DFT results

transition-state theory on r2SCAN+rVV10 predicts that the reaction Hf-O + NH3 → Hf-NH2 + H-O of one molecule with one Hf-O bond in amorphous-phase HfAl2O5 (at one 2.12 Å bond picked as typical, with the attacked Hf bonded to 6 O, and the leaving O to 2 Al and 1 Hf at angles of 117° and 132° to the bond) (remark: not checked against measurements; a learned potential made the glass; other bonds change too; the search is unsure in glasses with a metal; the attacked bond doesn't fully break; no tunnelling or back reaction) has a common logarithm of the rate per bond in s⁻¹ at sorption equilibrium with 1 bar of gas at 400 °C of -14.6 and a common logarithm of the rate per bond in s⁻¹ at sorption equilibrium with 1 bar of gas at 900 °C of -6.4. transition-state theory on r2SCAN+rVV10 gives the reaction Sn-O + NH3 → Sn-NH2 + H-O of one molecule with one Sn-O bond in amorphous SnO2 (at one 2.12 Å bond picked as typical, with the attacked Sn bonded to 6 O, and the leaving O to 4 Sn at angles of 95°, 100° and 117° to the bond) (remark: not checked against measurements; a learned potential made the glass; other bonds change too; may be several orders of magnitude too high; the search is unsure in glasses with a metal; no tunnelling or back reaction) a common logarithm of the rate per bond in s⁻¹ at sorption equilibrium with 1 bar of gas at 25 °C of -40.7.